Calculated properties

ensemble Monte Carlo (on r2SCAN's valleys corrected by HSE06) run on LiZn4GaN4 (C2) finished: electron drift velocity reduction from E_peak to 2E_peak = 28 %, maximum electron drift velocity = 3.32 10⁷ cm/s, field required for 90% of maximum electron velocity = 61 kV/cm, Monte Carlo electron mobility along the field = 1500 cm2/V·s, electric field at peak electron drift velocity = 92 kV/cm, average electron transit velocity for the first 50 nm traveled in a 300 kV/cm field = 4.83 10⁷ cm/s
ensemble Monte Carlo (on r2SCAN's valleys corrected by HSE06) run on MgZnO2 (Cmmm) finished: electron drift velocity reduction from E_peak to 2E_peak = 33 %, maximum electron drift velocity = 2.48 10⁷ cm/s, field required for 90% of maximum electron velocity = 350 kV/cm, Monte Carlo electron mobility along the field = 300 cm2/V·s, electric field at peak electron drift velocity = 460 kV/cm, ensemble-averaged electron energy at a field strength of 300 kV/cm = 0.156 eV
ensemble Monte Carlo (on r2SCAN's valleys corrected by HSE06) run on Cu2B2Se3S (C2) finished: electron drift velocity reduction from E_peak to 2E_peak = 8 %, maximum electron drift velocity = 1.24 10⁷ cm/s, field required for 90% of maximum electron velocity = 28 kV/cm, Monte Carlo electron mobility along the field = 860 cm2/V·s, ensemble-averaged electron energy at a field strength of 100 kV/cm = 0.257 eV, average electron transit velocity for the first 50 nm traveled in a 100 kV/cm field = 1.56 10⁷ cm/s
ensemble Monte Carlo (on r2SCAN's valleys corrected by HSE06) run on MgCdS2 (No. 26) finished: electron drift velocity reduction from E_peak to 2E_peak = 32 %, maximum electron drift velocity = 1.82 10⁷ cm/s, field required for 90% of maximum electron velocity = 90 kV/cm, Monte Carlo electron mobility along the field = 290 cm2/V·s, electric field at peak electron drift velocity = 120 kV/cm, ensemble-averaged electron energy at a field strength of 100 kV/cm = 0.252 eV
ensemble Monte Carlo (on r2SCAN's valleys corrected by HSE06) run on AgCuIn2S4 (No. 4) finished: electron drift velocity reduction from E_peak to 2E_peak = 28 %, maximum electron drift velocity = 1.89 10⁷ cm/s, field required for 90% of maximum electron velocity = 21 kV/cm, Monte Carlo electron mobility along the field = 1300 cm2/V·s, electric field at peak electron drift velocity = 29 kV/cm, ensemble-averaged electron energy at a field strength of 100 kV/cm = 0.915 eV
ensemble Monte Carlo (on r2SCAN's valleys corrected by HSE06) run on rutile stannic oxide (No. 136) finished: electron drift velocity reduction from E_peak to 2E_peak = 32 %, maximum electron drift velocity = 2.91 10⁷ cm/s, field required for 90% of maximum electron velocity = 240 kV/cm, Monte Carlo electron mobility along the field = 390 cm2/V·s, electric field at peak electron drift velocity = 320 kV/cm, ensemble-averaged electron energy at a field strength of 300 kV/cm = 0.646 eV
ensemble Monte Carlo (on r2SCAN's valleys corrected by HSE06) run on HgCd3S4 (P-43m) finished: electron drift velocity reduction from E_peak to 2E_peak = 28 %, maximum electron drift velocity = 1.98 10⁷ cm/s, field required for 90% of maximum electron velocity = 39 kV/cm, Monte Carlo electron mobility along the field = 560 cm2/V·s, electric field at peak electron drift velocity = 50 kV/cm, ensemble-averaged electron energy at a field strength of 100 kV/cm = 1.064 eV
ensemble Monte Carlo (on r2SCAN's valleys corrected by HSE06) run on aluminium sulphide (No. 167) (remark: with couplings borrowed from higher states) finished: electron drift velocity reduction from E_peak to 2E_peak = 23 %, maximum electron drift velocity = 1.36 10⁷ cm/s, field required for 90% of maximum electron velocity = 170 kV/cm, Monte Carlo electron mobility along the field = 170 cm2/V·s, electric field at peak electron drift velocity = 250 kV/cm, ensemble-averaged electron energy at a field strength of 100 kV/cm = 0.058 eV
ensemble Monte Carlo (on r2SCAN's valleys corrected by HSE06) run on MgCd3Te4 (No. 38) finished: electron drift velocity reduction from E_peak to 2E_peak = 27 %, maximum electron drift velocity = 1.51 10⁷ cm/s, field required for 90% of maximum electron velocity = 15 kV/cm, Monte Carlo electron mobility along the field = 940 cm2/V·s, electric field at peak electron drift velocity = 20 kV/cm, ensemble-averaged electron energy at a field strength of 100 kV/cm = 1.055 eV
ensemble Monte Carlo (on r2SCAN's valleys corrected by HSE06) run on strontium zinc oxysulfide (No. 186) finished: electron drift velocity reduction from E_peak to 2E_peak = 29 %, maximum electron drift velocity = 1.91 10⁷ cm/s, field required for 90% of maximum electron velocity = 150 kV/cm, Monte Carlo electron mobility along the field = 190 cm2/V·s, electric field at peak electron drift velocity = 210 kV/cm, ensemble-averaged electron energy at a field strength of 100 kV/cm = 0.070 eV
ensemble Monte Carlo (on r2SCAN's valleys corrected by HSE06) run on LiSrP (P63/mmc) finished: electron drift velocity reduction from E_peak to 2E_peak = 19 %, maximum electron drift velocity = 0.92 10⁷ cm/s, field required for 90% of maximum electron velocity = 150 kV/cm, Monte Carlo electron mobility along the field = 83 cm2/V·s, ensemble-averaged electron energy at a field strength of 100 kV/cm = 0.061 eV, average electron transit velocity for the first 50 nm traveled in a 100 kV/cm field = 0.62 10⁷ cm/s
ensemble Monte Carlo (on r2SCAN's valleys corrected by HSE06) run on greenockite (cadmium(II) sulfide) finished: electron drift velocity reduction from E_peak to 2E_peak = 32 %, maximum electron drift velocity = 2.02 10⁷ cm/s, field required for 90% of maximum electron velocity = 47 kV/cm, Monte Carlo electron mobility along the field = 550 cm2/V·s, electric field at peak electron drift velocity = 59 kV/cm, ensemble-averaged electron energy at a field strength of 100 kV/cm = 1.211 eV